Relaxed structures from a DFT study of Se on P's site in GaP (F-43m)

They can include metastable forms and reference structures, such as a clean host or a free molecule. Learned potentials proposed many of the starting structures, and made any amorphous part.

A periodic cell (Ga128P127Se, charge +1), relaxed in HSE06:
256
Lattice="-10.9302 10.9302 10.9302 10.9302 -10.9302 10.9302 10.9302 10.9302 -10.9302" pbc="T T T"
Ga 10.945 8.206 -8.183
Ga 8.205 10.945 -8.183
P 6.831 6.832 -6.821
P 12.301 6.83 -6.827
P 9.565 9.565 -6.828
P 6.829 12.301 -6.827
Ga 5.461 5.462 -5.457
Ga 10.93 5.467 -5.461
Ga 8.201 8.201 -5.457
Ga 5.466 10.931 -5.461
P 6.831 4.098 -4.096
P 12.296 4.1 -4.098
P 4.098 6.832 -4.096
P 9.564 6.831 -4.096
P 6.831 9.565 -4.096
P 4.099 12.296 -4.098
Ga 5.464 2.732 -2.73
Ga 10.926 2.736 -2.734
Ga 16.391 2.741 -2.736
Ga 2.731 5.465 -2.731
Ga 8.197 5.466 -2.731
Ga 13.662 5.467 -2.733
Ga 5.465 8.197 -2.731
Ga 10.93 8.198 -2.73
Ga 2.736 10.927 -2.734
Ga 8.198 10.931 -2.73
Ga 5.466 13.662 -2.733
Ga 2.74 16.392 -2.736
P 1.37 1.371 -1.368
P 6.831 1.366 -1.366
P 12.291 1.371 -1.364
P 17.761 1.377 -1.366
P 4.099 4.1 -1.366
P 9.563 4.1 -1.366
P 15.028 4.101 -1.366
P 1.366 6.831 -1.366
P 6.831 6.831 -1.366
P 12.296 6.831 -1.366
P 4.099 9.563 -1.366
P 9.563 9.563 -1.366
P 1.37 12.292 -1.364
P 6.831 12.297 -1.366
P 4.101 15.028 -1.366
P 1.376 17.762 -1.366
Ga 0.014 0.015 0.008
Ga 5.467 0.001 0.001
Ga 10.926 0.001 -0.001
Ga 16.397 0.02 -0.002
Ga 2.736 2.736 0.002
Ga 8.198 2.732 -0.002
Ga 13.662 2.736 -0.001
Ga 0 5.467 0.001
Ga 5.465 5.466 -0.001
Ga 10.931 5.465 -0.002
Ga 2.731 8.198 -0.002
Ga 8.197 8.197 -0.001
Ga 13.662 8.196 0.001
Ga 0 10.927 -0.001
Ga 5.464 10.931 -0.002
Ga 10.926 10.927 0.002
Ga 2.736 13.662 -0.001
Ga 8.195 13.662 0
Ga 0.019 16.398 -0.002
P 1.369 -1.365 1.368
P 6.831 -1.367 1.366
P 12.293 -1.365 1.368
P 17.749 -1.351 1.382
P -1.365 1.37 1.368
P 4.099 1.367 1.366
P 9.563 1.366 1.366
P 15.027 1.369 1.368
P 1.366 4.1 1.366
P 6.831 4.098 1.364
P 12.296 4.099 1.366
P -1.368 6.831 1.366
P 4.098 6.831 1.364
P 9.564 6.832 1.364
P 1.366 9.564 1.366
P 6.831 9.565 1.364
P -1.365 12.294 1.368
P 4.099 12.297 1.366
P 1.368 15.028 1.368
P -1.351 17.749 1.382
Ga 5.466 -2.732 2.733
Ga 10.926 -2.734 2.733
Ga 2.736 0.003 2.736
Ga 8.199 -0.003 2.729
Ga 13.662 0 2.733
Ga 0.003 2.737 2.736
Ga 5.466 2.732 2.729
Ga 10.933 2.73 2.729
Ga 16.396 2.736 2.733
Ga -2.733 5.467 2.733
Ga 2.732 5.467 2.729
Ga 8.201 5.462 2.724
Ga 13.666 5.464 2.729
Ga -0.004 8.199 2.729
Ga 5.461 8.201 2.724
Ga 10.93 8.196 2.729
Ga -2.735 10.927 2.733
Ga 2.729 10.933 2.729
Ga 8.196 10.931 2.729
Ga -0.001 13.663 2.733
Ga 5.463 13.666 2.729
Ga 2.736 16.397 2.733
Ga 16.397 -2.735 2.752
Ga -2.735 16.398 2.752
P 6.831 -4.099 4.099
P 12.291 -4.097 4.104
P 4.099 -1.367 4.099
P 9.563 -1.367 4.099
P 15.027 -1.365 4.102
P 1.367 1.367 4.1
P 6.829 1.362 4.094
P 12.297 1.365 4.098
P -1.367 4.1 4.099
P 4.097 4.097 4.096
P 9.565 4.098 4.095
P 15.029 4.099 4.099
P -4.099 6.831 4.099
P 1.361 6.83 4.094
P 6.831 6.832 4.089
P 12.301 6.834 4.094
P -1.367 9.564 4.099
P 4.097 9.565 4.095
P 9.565 9.566 4.096
P -4.097 12.292 4.104
P 1.365 12.298 4.098
P 6.833 12.301 4.094
P -1.365 15.028 4.102
P 4.099 15.03 4.099
Ga 5.467 5.467 5.446
Ga 8.195 8.196 5.446
Ga 5.464 -5.463 5.465
Ga 10.926 -5.466 5.469
Ga 2.735 -2.731 5.469
Ga 8.198 -2.734 5.465
Ga 13.662 -2.734 5.469
Ga 0.002 0.003 5.469
Ga 5.466 -0.003 5.465
Ga 10.933 -0.004 5.462
Ga -2.732 2.736 5.469
Ga 2.732 2.733 5.465
Ga 8.205 2.718 5.45
Ga 13.666 2.73 5.462
Ga -5.464 5.465 5.465
Ga -0.004 5.467 5.465
Ga 10.945 5.458 5.45
Ga -2.735 8.198 5.465
Ga 2.717 8.205 5.45
Ga -5.467 10.927 5.469
Ga -0.005 10.933 5.462
Ga 5.457 10.945 5.45
Ga -2.735 13.662 5.469
Ga 2.729 13.667 5.462
P 6.831 -6.829 6.831
P 12.296 -6.831 6.832
P 4.099 -4.099 6.832
P 9.563 -4.098 6.832
P 1.366 -1.367 6.832
P 6.831 -1.368 6.831
P 12.296 -1.367 6.832
P -1.367 1.367 6.832
P 4.097 1.364 6.83
P 9.565 1.363 6.83
P -4.1 4.1 6.832
P 1.363 4.097 6.83
P 6.818 4.084 6.816
P 12.3 4.098 6.83
P -6.83 6.832 6.831
P -1.369 6.831 6.831
P 4.083 6.819 6.816
P 9.579 6.844 6.816
P -4.099 9.563 6.832
P 1.362 9.565 6.83
P 6.844 9.58 6.816
P -6.831 12.296 6.832
P -1.367 12.297 6.832
P 4.097 12.3 6.83
Ga 8.292 5.37 8.103
Ga 5.369 8.293 8.103
Ga 10.93 -8.194 8.199
Ga 8.197 -5.463 8.198
Ga 5.465 -2.734 8.198
Ga 10.93 -2.734 8.198
Ga 2.732 -0.003 8.199
Ga 8.201 -0.008 8.194
Ga -0.004 2.732 8.199
Ga 5.467 2.713 8.2
Ga 10.945 2.718 8.19
Ga -2.735 5.466 8.198
Ga 2.712 5.467 8.2
Ga -5.464 8.197 8.198
Ga -0.009 8.201 8.194
Ga 10.949 8.196 8.2
Ga -8.195 10.931 8.199
Ga -2.735 10.931 8.198
Ga 2.717 10.945 8.19
Ga 8.195 10.95 8.2
P 9.564 -6.829 9.564
P 6.831 -4.099 9.564
P 4.098 -1.368 9.564
P 9.564 -1.368 9.564
P 1.361 1.362 9.562
P 6.831 1.356 9.564
P -1.369 4.098 9.564
P 4.083 4.083 9.552
P 9.579 4.084 9.577
P -4.099 6.831 9.564
P 1.355 6.832 9.564
Se 6.831 6.832 9.564
P -6.83 9.565 9.564
P -1.369 9.565 9.564
P 4.083 9.58 9.577
P 9.579 9.58 9.552
Ga 8.201 -8.189 10.934
Ga 5.465 -5.463 10.93
Ga 8.197 -2.734 10.93
Ga 5.461 -0.008 10.934
Ga 2.717 2.718 10.938
Ga 8.195 2.713 10.928
Ga -5.464 5.466 10.93
Ga -0.009 5.462 10.934
Ga -8.19 8.201 10.934
Ga -2.735 8.197 10.93
Ga 2.713 8.196 10.928
Ga 5.37 5.37 11.025
Ga 8.292 8.293 11.026
P 6.831 -6.829 12.297
P 4.099 -4.099 12.296
P 1.366 -1.367 12.296
P 6.831 -1.368 12.297
P -1.367 1.366 12.296
P 4.097 1.363 12.298
P -4.099 4.1 12.296
P 1.362 4.098 12.298
P 6.843 4.083 12.312
P -6.83 6.831 12.297
P -1.369 6.832 12.298
P 4.083 6.844 12.312
Ga 5.464 -2.734 13.664
Ga 2.729 -0.004 13.666
Ga -0.005 2.73 13.666
Ga 5.457 2.718 13.678
Ga -2.735 5.465 13.664
Ga 2.717 5.458 13.678
P 4.099 -1.367 15.029
P 1.365 1.366 15.03
P -1.367 4.099 15.03
P 4.097 4.098 15.033
Ga 2.736 -2.734 16.395
Ga -0.001 0 16.396
Ga -2.735 2.736 16.395
Ga 2.729 2.73 16.4
P 1.369 -1.365 17.76
P -1.365 1.369 17.76

A periodic cell (Ga128P127Se, charge +1), relaxed in DD-r2SCAN (10.7% exact exchange):
256
Lattice="-10.8878 10.8878 10.8878 10.8878 -10.8878 10.8878 10.8878 10.8878 -10.8878" pbc="T T T"
Ga 10.902 8.174 -8.151
Ga 8.173 10.903 -8.151
P 6.804 6.805 -6.794
P 12.253 6.803 -6.8
P 9.528 9.528 -6.801
P 6.802 12.253 -6.8
Ga 5.44 5.44 -5.435
Ga 10.888 5.445 -5.44
Ga 8.169 8.169 -5.435
Ga 5.445 10.888 -5.44
P 6.804 4.082 -4.08
P 12.248 4.084 -4.082
P 4.082 6.805 -4.08
P 9.527 6.805 -4.08
P 6.804 9.528 -4.08
P 4.083 12.249 -4.082
Ga 5.443 2.721 -2.72
Ga 10.884 2.725 -2.723
Ga 16.328 2.73 -2.725
Ga 2.721 5.443 -2.72
Ga 8.165 5.444 -2.72
Ga 13.608 5.446 -2.722
Ga 5.444 8.165 -2.72
Ga 10.888 8.166 -2.72
Ga 2.725 10.884 -2.723
Ga 8.166 10.889 -2.72
Ga 5.445 13.609 -2.722
Ga 2.73 16.328 -2.725
P 1.365 1.366 -1.363
P 6.804 1.361 -1.361
P 12.244 1.366 -1.359
P 17.692 1.371 -1.361
P 4.083 4.084 -1.361
P 9.525 4.084 -1.361
P 14.969 4.085 -1.361
P 1.36 6.805 -1.361
P 6.804 6.805 -1.361
P 12.248 6.805 -1.361
P 4.083 9.526 -1.361
P 9.526 9.526 -1.361
P 1.365 12.244 -1.359
P 6.804 12.249 -1.361
P 4.085 14.97 -1.361
P 1.371 17.693 -1.361
Ga 0.014 0.015 0.008
Ga 5.445 0.001 0.001
Ga 10.884 0.001 -0.001
Ga 16.333 0.02 -0.002
Ga 2.725 2.725 0.002
Ga 8.166 2.721 -0.002
Ga 13.609 2.726 -0.001
Ga 0 5.446 0.001
Ga 5.444 5.444 -0.001
Ga 10.888 5.443 -0.002
Ga 2.721 8.166 -0.002
Ga 8.165 8.165 -0.002
Ga 13.608 8.164 0
Ga 0 10.884 -0.001
Ga 5.443 10.889 -0.002
Ga 10.884 10.884 0.002
Ga 2.725 13.609 -0.001
Ga 8.163 13.609 0.001
Ga 0.019 16.334 -0.002
P 1.364 -1.36 1.363
P 6.804 -1.362 1.36
P 12.245 -1.359 1.363
P 17.68 -1.345 1.377
P -1.36 1.365 1.362
P 4.083 1.361 1.361
P 9.526 1.361 1.361
P 14.969 1.364 1.363
P 1.361 4.083 1.361
P 6.804 4.082 1.359
P 12.248 4.084 1.36
P 4.082 6.805 1.359
P 9.527 6.805 1.359
P 1.36 9.526 1.361
P 6.805 9.528 1.359
P -1.36 12.246 1.363
P 4.083 12.249 1.361
P 1.363 14.969 1.363
P -1.346 17.68 1.377
Ga 5.445 -2.722 2.723
Ga 10.883 -2.723 2.723
Ga 16.333 -2.724 2.742
Ga 2.726 0.003 2.725
Ga 8.166 -0.004 2.719
Ga 13.609 0 2.722
Ga 0.002 2.726 2.725
Ga 5.445 2.721 2.719
Ga 10.89 2.719 2.718
Ga 16.333 2.726 2.723
Ga -2.722 5.446 2.723
Ga 2.721 5.445 2.719
Ga 8.169 5.44 2.714
Ga 13.613 5.442 2.719
Ga -0.004 8.167 2.719
Ga 5.44 8.169 2.714
Ga 10.888 8.164 2.718
Ga -2.724 10.884 2.723
Ga 2.718 10.891 2.718
Ga 8.164 10.888 2.719
Ga -0.001 13.61 2.722
Ga 5.442 13.613 2.719
Ga -2.725 16.334 2.742
Ga 2.725 16.333 2.723
P 6.804 -4.083 4.083
P 12.244 -4.081 4.088
P 4.083 -1.362 4.083
P 9.526 -1.362 4.083
P 14.969 -1.359 4.086
P 1.361 1.362 4.084
P 6.802 1.356 4.079
P 12.249 1.36 4.082
P -1.362 4.083 4.083
P 4.081 4.081 4.08
P 9.528 4.082 4.08
P 14.971 4.083 4.083
P -4.084 6.805 4.083
P 1.356 6.803 4.078
P 6.805 6.805 4.073
P 12.253 6.807 4.078
P -1.362 9.526 4.083
P 4.081 9.528 4.08
P 9.528 9.528 4.08
P -4.082 12.244 4.088
P 1.36 12.25 4.082
P 6.806 12.253 4.078
P -1.36 14.969 4.086
P 4.083 14.971 4.083
Ga 5.443 -5.442 5.443
Ga 10.884 -5.445 5.448
Ga 2.725 -2.721 5.448
Ga 8.165 -2.724 5.444
Ga 13.609 -2.723 5.448
Ga 0.002 0.003 5.448
Ga 5.445 -0.004 5.444
Ga 10.89 -0.004 5.441
Ga -2.721 2.725 5.447
Ga 2.721 2.722 5.444
Ga 8.173 2.707 5.429
Ga 13.613 2.719 5.441
Ga -5.443 5.443 5.443
Ga -0.004 5.445 5.444
Ga 5.446 5.446 5.425
Ga 10.902 5.436 5.429
Ga -2.725 8.166 5.443
Ga 2.706 8.173 5.429
Ga 8.163 8.164 5.425
Ga -5.446 10.884 5.448
Ga -0.005 10.891 5.441
Ga 5.436 10.903 5.429
Ga -2.724 13.609 5.448
Ga 2.718 13.614 5.441
P 6.804 -6.803 6.804
P 12.248 -6.804 6.806
P 4.083 -4.083 6.806
P 9.525 -4.083 6.806
P 1.361 -1.362 6.806
P 6.804 -1.363 6.804
P 12.248 -1.362 6.806
P -1.362 1.361 6.806
P 4.081 1.358 6.804
P 9.528 1.357 6.804
P -4.084 4.084 6.806
P 1.357 4.081 6.804
P 6.792 4.067 6.79
P 12.252 4.082 6.804
P -6.803 6.805 6.804
P -1.364 6.805 6.804
P 4.067 6.792 6.79
P 9.542 6.817 6.79
P -4.083 9.526 6.806
P 1.357 9.528 6.804
P 6.817 9.542 6.79
P -6.805 12.248 6.806
P -1.362 12.249 6.806
P 4.081 12.253 6.804
Ga 8.26 5.349 8.072
Ga 5.349 8.261 8.071
Ga 10.888 -8.162 8.168
Ga 8.165 -5.442 8.167
Ga 5.444 -2.724 8.167
Ga 10.888 -2.724 8.166
Ga 2.721 -0.004 8.168
Ga 8.169 -0.009 8.163
Ga -0.004 2.721 8.168
Ga 5.445 2.702 8.168
Ga 10.902 2.707 8.159
Ga -2.724 5.444 8.167
Ga 2.702 5.446 8.168
Ga -5.443 8.165 8.167
Ga -0.009 8.169 8.163
Ga 10.907 8.164 8.168
Ga -8.163 10.888 8.168
Ga -2.724 10.888 8.166
Ga 2.706 10.903 8.158
Ga 8.163 10.907 8.168
P 9.527 -6.803 9.527
P 6.804 -4.083 9.527
P 4.081 -1.363 9.527
P 9.527 -1.363 9.527
P 1.356 1.356 9.525
P 6.804 1.35 9.527
P -1.364 4.082 9.527
P 4.067 4.067 9.515
P 9.542 4.068 9.54
P -4.084 6.805 9.527
P 1.35 6.805 9.527
Se 6.804 6.805 9.527
P -6.803 9.528 9.527
P -1.364 9.528 9.527
P 4.067 9.543 9.54
P 9.542 9.542 9.514
Ga 8.169 -8.158 10.891
Ga 5.444 -5.442 10.887
Ga 8.165 -2.724 10.888
Ga 5.44 -0.009 10.892
Ga 2.706 2.707 10.896
Ga 8.163 2.702 10.886
Ga -5.443 5.444 10.888
Ga -0.009 5.44 10.892
Ga -8.158 8.17 10.892
Ga -2.724 8.165 10.888
Ga 2.702 8.164 10.886
Ga 5.349 5.349 10.983
Ga 8.26 8.261 10.983
P 6.804 -6.803 12.25
P 4.083 -4.083 12.248
P 9.525 -4.083 12.248
P 1.36 -1.362 12.248
P 6.804 -1.363 12.25
P -1.362 1.361 12.248
P -4.083 4.084 12.248
P -6.803 6.805 12.25
P -1.364 6.805 12.25
P 4.081 1.357 12.25
P 1.357 4.082 12.251
P 6.817 4.067 12.265
P 4.067 6.818 12.265
Ga 5.443 -2.724 13.611
Ga 2.718 -0.004 13.613
Ga -0.005 2.719 13.613
Ga 5.436 2.707 13.625
Ga -2.725 5.443 13.611
Ga 2.706 5.436 13.625
P 4.083 -1.362 14.971
P 1.359 1.36 14.972
P -1.362 4.083 14.971
P 4.081 4.081 14.975
Ga 2.725 -2.724 16.331
Ga -0.001 0 16.332
Ga -2.724 2.726 16.332
Ga 2.718 2.719 16.336
P 1.363 -1.36 17.691
P -1.36 1.364 17.691

A periodic cell (Ga128P127Se, charge +1), relaxed in r2SCAN:
256
Lattice="-10.9039 10.9039 10.9039 10.9039 -10.9039 10.9039 10.9039 10.9039 -10.9039" pbc="T T T"
Ga 10.918 8.186 -8.162
Ga 8.185 10.919 -8.162
P 6.814 6.815 -6.804
P 12.271 6.813 -6.81
P 9.541 9.542 -6.811
P 6.812 12.272 -6.81
Ga 5.447 5.448 -5.443
Ga 10.903 5.453 -5.448
Ga 8.18 8.181 -5.443
Ga 5.452 10.904 -5.448
P 6.814 4.088 -4.086
P 12.265 4.09 -4.088
P 4.087 6.815 -4.086
P 9.541 6.815 -4.086
P 6.814 9.542 -4.086
P 4.089 12.266 -4.088
Ga 5.45 2.725 -2.724
Ga 10.899 2.729 -2.727
Ga 16.351 2.734 -2.729
Ga 2.724 5.451 -2.724
Ga 8.176 5.452 -2.724
Ga 13.628 5.454 -2.726
Ga 5.451 8.177 -2.724
Ga 10.903 8.178 -2.724
Ga 2.728 10.9 -2.727
Ga 8.177 10.905 -2.724
Ga 5.453 13.629 -2.726
Ga 2.733 16.352 -2.729
P 1.367 1.368 -1.364
P 6.814 1.363 -1.362
P 12.261 1.368 -1.361
P 17.718 1.373 -1.362
P 4.089 4.09 -1.363
P 9.539 4.09 -1.362
P 14.991 4.091 -1.362
P 1.362 6.815 -1.363
P 6.814 6.815 -1.363
P 12.266 6.815 -1.363
P 4.089 9.54 -1.362
P 9.539 9.54 -1.363
P 1.367 12.262 -1.361
P 6.814 12.267 -1.363
P 4.09 14.992 -1.362
P 1.372 17.719 -1.363
Ga 0.014 0.015 0.008
Ga 5.453 0.001 0.001
Ga 10.899 0 -0.001
Ga 16.357 0.019 -0.002
Ga 2.728 2.729 0.002
Ga 8.177 2.725 -0.001
Ga 13.628 2.729 -0.001
Ga 0 5.454 0.001
Ga 5.451 5.452 -0.001
Ga 10.903 5.452 -0.001
Ga 2.724 8.178 -0.001
Ga 8.176 8.177 -0.001
Ga 13.628 8.176 0.001
Ga -0.001 10.9 -0.001
Ga 5.45 10.905 -0.001
Ga 10.899 10.9 0.002
Ga 2.728 13.629 -0.001
Ga 8.175 13.629 0.001
Ga 0.018 16.358 -0.002
P 1.366 -1.362 1.365
P 6.814 -1.364 1.363
P 12.263 -1.362 1.365
P 17.705 -1.347 1.379
P -1.363 1.367 1.365
P 4.088 1.363 1.363
P 9.539 1.363 1.363
P 14.99 1.366 1.365
P 1.362 4.09 1.363
P 6.814 4.088 1.361
P 12.266 4.089 1.363
P 4.087 6.815 1.361
P 9.541 6.815 1.361
P 1.362 9.54 1.363
P 6.814 9.542 1.361
P 12.265 9.54 1.363
P -1.363 12.264 1.365
P 4.088 12.267 1.363
P 9.539 12.266 1.363
P 1.365 14.991 1.365
P -1.348 17.706 1.379
Ga 5.453 -2.726 2.727
Ga 10.899 -2.728 2.727
Ga 16.357 -2.728 2.746
Ga 2.729 0.003 2.73
Ga 8.178 -0.004 2.723
Ga 13.629 0 2.726
Ga 0.002 2.73 2.73
Ga 5.452 2.725 2.723
Ga 10.906 2.723 2.722
Ga 16.356 2.729 2.727
Ga 8.18 5.448 2.718
Ga -2.727 5.454 2.727
Ga 2.724 5.453 2.723
Ga 13.632 5.45 2.723
Ga -0.005 8.179 2.723
Ga 5.447 8.181 2.718
Ga 10.903 8.176 2.723
Ga -2.729 10.9 2.727
Ga 2.722 10.907 2.722
Ga 8.175 10.904 2.723
Ga -0.001 13.63 2.726
Ga 5.449 13.633 2.723
Ga -2.729 16.358 2.746
Ga 2.728 16.357 2.727
P 6.814 -4.089 4.089
P 12.261 -4.087 4.094
P 4.089 -1.364 4.09
P 9.539 -1.364 4.089
P 14.99 -1.362 4.092
P 1.363 1.364 4.09
P 6.812 1.358 4.085
P 12.267 1.362 4.089
P -1.365 4.09 4.09
P 4.086 4.087 4.087
P 9.541 4.087 4.086
P 14.992 4.089 4.089
P -4.09 6.815 4.089
P 1.357 6.813 4.085
P 6.814 6.815 4.079
P 12.271 6.817 4.085
P -1.365 9.54 4.089
P 4.086 9.542 4.086
P 9.541 9.542 4.087
P -4.088 12.262 4.094
P 1.361 12.268 4.089
P 6.816 12.272 4.085
P -1.363 14.991 4.092
P 4.088 14.993 4.089
Ga 10.906 -0.004 5.449
Ga 8.184 2.711 5.437
Ga 13.633 2.723 5.449
Ga 10.918 5.444 5.437
Ga 5.453 5.454 5.433
Ga 2.71 8.186 5.437
Ga 8.175 8.176 5.433
Ga -0.005 10.907 5.449
Ga 5.443 10.919 5.437
Ga 2.722 13.634 5.449
Ga 5.45 -5.45 5.452
Ga 10.899 -5.454 5.456
Ga 2.728 -2.725 5.456
Ga 8.177 -2.728 5.452
Ga 13.628 -2.728 5.456
Ga 0.002 0.003 5.457
Ga 5.452 -0.004 5.452
Ga -2.726 2.729 5.456
Ga 2.725 2.726 5.453
Ga -5.451 5.452 5.452
Ga -0.005 5.453 5.452
Ga -2.729 8.178 5.452
Ga -5.455 10.9 5.456
Ga -2.729 13.629 5.456
P 6.814 -6.813 6.815
P 12.265 -6.814 6.816
P 4.089 -4.089 6.816
P 9.539 -4.089 6.816
P 1.362 -1.364 6.816
P 6.814 -1.365 6.815
P 12.266 -1.364 6.816
P -1.365 1.363 6.816
P 4.086 1.36 6.814
P 9.541 1.359 6.814
P -4.09 4.09 6.816
P 1.359 4.087 6.814
P 6.801 4.073 6.8
P 12.27 4.087 6.814
P -6.814 6.815 6.815
P -1.366 6.815 6.815
P 4.072 6.802 6.8
P 9.556 6.827 6.799
P -4.09 9.54 6.816
P 1.358 9.542 6.814
P 6.826 9.557 6.8
P -6.816 12.266 6.816
P -1.365 12.267 6.816
P 4.086 12.271 6.814
Ga 8.273 5.356 8.082
Ga 5.355 8.274 8.082
Ga 10.903 -8.174 8.18
Ga 8.176 -5.45 8.179
Ga 5.451 -2.728 8.179
Ga 10.903 -2.728 8.178
Ga 2.724 -0.004 8.18
Ga 8.18 -0.008 8.175
Ga -0.005 2.725 8.18
Ga 5.453 2.707 8.181
Ga 10.918 2.711 8.171
Ga -2.729 5.452 8.179
Ga 2.706 5.454 8.181
Ga -5.452 8.177 8.179
Ga -0.009 8.181 8.175
Ga 10.922 8.176 8.181
Ga -8.176 10.904 8.18
Ga -2.729 10.905 8.178
Ga 2.71 10.919 8.171
Ga 8.175 10.923 8.181
P 9.541 -6.813 9.541
P 6.814 -4.089 9.541
P 4.087 -1.365 9.541
P 9.54 -1.365 9.541
P 1.357 1.358 9.539
P 6.814 1.352 9.541
P -1.366 4.088 9.541
P 4.072 4.073 9.529
P -4.09 6.815 9.541
P 1.351 6.815 9.541
Se 6.814 6.815 9.541
P -6.814 9.542 9.541
P -1.366 9.542 9.541
P 9.556 9.557 9.529
P 9.556 4.073 9.554
P 4.072 9.557 9.554
Ga 8.18 -8.17 10.908
Ga 5.451 -5.45 10.904
Ga 8.176 -2.728 10.904
Ga 5.447 -0.008 10.908
Ga 2.71 2.711 10.912
Ga 8.175 2.707 10.902
Ga -0.009 5.448 10.908
Ga -5.452 5.452 10.904
Ga -8.171 8.181 10.908
Ga -2.729 8.177 10.904
Ga 2.706 8.176 10.902
Ga 5.355 5.356 11
Ga 8.272 8.274 11
P 6.814 -6.813 12.268
P 4.089 -4.089 12.266
P 9.539 -4.089 12.266
P 6.814 -1.365 12.268
P 4.086 1.359 12.269
P -4.09 4.09 12.266
P 1.358 4.087 12.269
P 6.826 4.073 12.283
P -6.814 6.815 12.268
P -1.366 6.815 12.268
P 4.072 6.827 12.283
Ga 5.45 -2.728 13.631
Ga 2.722 -0.004 13.633
Ga -0.005 2.723 13.633
Ga 5.443 2.711 13.645
Ga 2.71 5.444 13.645
Ga -2.729 5.452 13.631
P 4.088 -1.364 14.994
P 1.361 1.362 14.994
P -1.365 4.089 14.994
P 4.086 4.087 14.997
Ga 2.728 -2.728 16.356
Ga -0.001 0 16.356
Ga -2.729 2.729 16.356
Ga 2.722 2.723 16.361
P 1.365 -1.362 17.718
P -1.363 1.366 17.718
